AlPd5Nb (#123), Pd_Al^0 center, 28-atom supercell by hybrid DFT (HSE06) → D(E) averaged from about 0.4 eV below to about 0.4 eV above EF 0.171 states/eV per atom
VMnFeCo (F-43m), neutral Fe vacancy, 32-atom cell by DFT (PBEsol) (remark: doubtful) → D(E) averaged from about 0.4 eV below to about 0.4 eV above EF 0.828 states/eV per atom, spin polarization ratio near the Fermi energy -9.43 %, cell spin magnetic moment 34.72 μ_B, maximum local spin moment 2.130 μ_B
Y2MgCa (#99), Y_Mg^0 center, 32-atom supercell by HISS → D(E) averaged from about 0.4 eV below to about 0.4 eV above EF 1.069 states/eV per atom
CuLaCaTe3 (#11) by DFT (r2SCAN) → calculated minimum vertical band gap 0.679 eV
Cd2K2STe2 (#12), Cl_S center, sublattice concentration 1/4 by DFT (PBEsol) → calculated maximum gap around the Fermi energy 1.475 eV, calculated E_gap (HOMO-LUMO) 0.000 eV
ZrHf3O (#221), N_O center, sublattice concentration 1/8 by hybrid DFT (HSE06) → D(E) averaged from about 0.4 eV below to about 0.4 eV above EF 0.559 states/eV per atom
Co2Fe6N, (101) surface slab, thickness: approx. 8 Å, indexing: ordered cell, substitution: Mn for outermost Co by hybrid DFT (HSE06) → D(E) averaged from about 0.2 eV below to about 0.2 eV above EF 0.286 states/eV per atom, spin polarization ratio near the Fermi energy -15.70 %, maximum local spin moment 4.083 μ_B
SnAl2O5 (#63), Ga_Sn center, sublattice concentration 1/6 by rMS-RPBEl → cell spin magnetic moment 1 μ_B, maximum local spin moment 0.213 μ_B
Cu2Sb2S5, Sn_Sb center in a sheet, sublattice concentration 1/8 by HISS+SOC (remark: doubtful) → vacuum work function 6.63 eV
Ta2NbW9 (Immm) by DFT (PBEsol) → atomic volume 16.1 Å³ per atom
K2RbP (#225), Bi_P center, sublattice concentration 1/8 by DD-r2SCANH → calculated maximum gap around the Fermi energy 2.184 eV, calculated E_gap (HOMO-LUMO) 2.184 eV
PbGe2Br6 (#12), two-dimensional structure, layer number N = 1 by hybrid DFT (HSE06) → calculated electronic band gap 3.19 eV